Computed values

GeBiSbTe4 (R3m, rhombohedral), 2D sheet, number of layers: 1; rev-vdW-DF2; ΔHf: -0.1 eV atom⁻¹